r2SCAN meta-GGA run on HfNi3 [P63/mmc] finished: CIELAB lightness L* = 81, color coordinate a* = 2, b* = -1, colour coordinate C* (CIELAB) = 2
r2SCAN meta-GGA run on orthorhombic Co₃Ga [Immm, no. 71] finished: CIELAB lightness L* = 78, color coordinate a* = 3, b* = 7, colour coordinate C* (CIELAB) = 7
r2SCAN meta-GGA run on cubic TaMo₂Cr [F4̄3m, no. 216] finished: CIELAB lightness L* = 81, color coordinate a* = 0.00, b* = -1, colour coordinate C* (CIELAB) = 1
r2SCAN meta-GGA run on La4Ir2Ag5 [P2/m] finished: CIELAB lightness L* = 77, color coordinate a* = 2, b* = 5, colour coordinate C* (CIELAB) = 5
r2SCAN meta-GGA run on rhombohedral Sr₂Pt₆BP [R3̄m, no. 166] finished: CIELAB lightness L* = 78, color coordinate a* = 2, b* = 2, colour coordinate C* (CIELAB) = 3
r2SCAN meta-GGA run on ZnGa6Sn [P-1] finished: CIELAB lightness L* = 92, color coordinate a* = -1, b* = -4, colour coordinate C* (CIELAB) = 4
r2SCAN meta-GGA run on Pd3PtGe [C2/m] finished: CIELAB lightness L* = 80, color coordinate a* = 2, b* = 4, colour coordinate C* (CIELAB) = 5
r2SCAN meta-GGA run on Pd6Pt2Cu [C2/m] finished: CIELAB lightness L* = 88, color coordinate a* = 0.00, b* = 6, colour coordinate C* (CIELAB) = 6
r2SCAN meta-GGA run on CaAu4Al8Si [P4mm] finished: CIELAB lightness L* = 65, color coordinate a* = 3, b* = -17, colour coordinate C* (CIELAB) = 17
r2SCAN meta-GGA run on hexagonal Mg₂Ga [P6̄2m, no. 189] finished: CIELAB lightness L* = 90, color coordinate a* = 0.00, b* = -2, colour coordinate C* (CIELAB) = 2
r2SCAN meta-GGA run on tetragonal La₂CuGa₃Al₄ [P4̄m2, no. 115] finished: CIELAB lightness L* = 81, color coordinate a* = 1, b* = 1, colour coordinate C* (CIELAB) = 2
r²SCAN+U run on monoclinic CaEu₂Cu₂O₆ [C2/c, no. 15] finished: CIELAB lightness L* = 44, color coordinate a* = 1, b* = -6, colour coordinate C* (CIELAB) = 6